r2SCAN predicts that Cl substituting for Si at the (211) twin boundary in C11b WSi2 (substituting for Si 1.2 Å from the boundary plane, one solute atom per 0.85 nm²) (remark: not checked against measurements) has a segregation energy from a substitutional site in bulk WSi2 (negative if bound) of -1.65 eV.